DFT results

gas-phase reaction Al(acac)(CH3)2 → Al(CH3)2 + acac, acac: acetylacetonate | a collision-limit estimate on ωB97M-V//PBE0-D3(BJ) with Lindemann falloff (remark: not checked against measurements) | upper-limit log10 k (k in s⁻¹) at 300 °C with 100 Pa of N<sub>2</sub> as bath gas: -32.1
Ta in place of one Si atom 2.7 Å below the Si-terminated hexagonal MoSi2(10-11) surface | BEEF-vdW on rescaled rev-vdW-DF2 geometries (remark: the same calculation in rev-vdW-DF2 missed its lab check on pure metals) | reaction energy ΔE for host + Ta(s) → Ta-substituted host + Si(s): 1.29 eV | seg. energy (ref. like site at depth 4.5 Å, negative favors this site): -0.45 eV